crystal & space group & functional & net spin moment [μB per atom] \\
\hline
SnMnF$_{4}$ & Cc, #9 & DFT (r2SCAN) & 0.00 \\
Rb$_{3}$NiO$_{6}$ & C2/c, #15 & r2SCAN+U & 0.30 \\